Within PBE+U, monoclinic Cu2InAlO4 (C2/m) (remark: doubtful) is found to have a hole eff. mass (directional harmonic avg.) of 2.946 m_e.